* a-InGaZnO4 (low density, 4.75 g/cc), O atom (bonded to 2 Ga and 1 Zn at 1.88 to 1.97 Å), sample 4, generated by quenching, no defect introduced: r²SCAN (remark: such values missed their lab check; a learned potential made the glass) ¹⁷O quadrupole coupling constant (C_Q) 4.22 MHz, asymmetry η_Q of the quadrupole coupling tensor 0.73